Computed values

Calculations on a Pb atom occupying an In lattice site in cubic Pt7In (Fm-3m) (1 in 4) with hybrid DFT (HSE06) yield a density of states within about 0.4 eV of the Fermi energy of 0.794 states/eV per atom.

With DFT (r2SCAN), we obtain for orthorhombic La2RhGe (Amm2) an a-axis lattice constant of 4.327 Å, a lattice parameter b of 4.402 Å and a c lattice constant of 10.68 Å.

With DFT (LDA), we obtain for O substituting for F in RuAgF6 (P-31c) (2.78% O) (remark: doubtful: the moment doesn't fit the electron count, so bands are partly filled on this k-mesh) a net spin magnetisation per cell of 16.67 μ_B and a largest local spin magnetic moment μ_spin of 1.883 μ_B.

Calculations on Ti substituting for Cu in L11 PtCu (R-3m) (1 in 16) with DFT-PBEsol yield a density of states within about 0.4 eV of the Fermi energy of 0.508 states/eV per atom.

With DFT (r2SCAN), we obtain for tetragonal MgCuO2 (P4/mmm) a mean atomic volume of 9.2 A^3/atom.

Calculations on trigonal TiNb2Ru3(11-20) (P-3m1) (8.8 Å film) with AM05 yield a calculated band gap Eg of 0.00 eV.

With r2SCAN+rVV10, we obtain for tetragonal NdRu2Ge2(100) (I4/mmm) (8.4 Å film) a density of states within about 0.2 eV of the Fermi energy of 0.840 states/eV per atom.

Calculations on a Ga atom occupying a Sb lattice site in tetragonal YZrSb (I4/mmm) (1 in 10) with hybrid DFT (HSE06) yield a density of states within about 0.4 eV of the Fermi energy of 0.819 states/eV per atom.

With r2SCAN+D3(BJ), we obtain for a sheet of monoclinic CrTe2I (C2/m) (1 layer) a net spin moment of 0.75 μ_B/atom.

Calculations on a neutral vacant Ca site (next to 3 Ca, 12 Ni and 1 Y) in monoclinic Ca3YNi8 (Cm) (36-atom cell, from the pure elements) with SOGGA (remark: doubtful: it includes the strain energy of another functional's geometry) yield a formation enthalpy of 1.27 eV.

Calculations on a Cu atom occupying a Ni lattice site (next to 5 Ge, 3 Ni, 1 Pd and 1 Si) in monoclinic Pd4Ni4Ge5Si3 (Pm) (1 in 8) with BEEF-vdW yield a density of states within about 0.4 eV of the Fermi energy of 0.321 states/eV per atom.

With SevenNet-l3i5 (machine-learned potential), we obtain for trigonal Ru3Ir2Co (P-3m1) a bulk modulus B0 of 234 GPa.